Formula  Case  Method  Remark  Oxygen-17 quadrupolar coupling C_Q [MHz]  EFG asymmetry parameter η
InGaZnO4 (amorphous)  O atom (bonded to 3 In and 1 Zn at 2.00 to 2.35 Å), undefected host, quenched structure no. 2  r2SCAN  such values missed their lab check; a learned potential made the glass  -1.76  0.07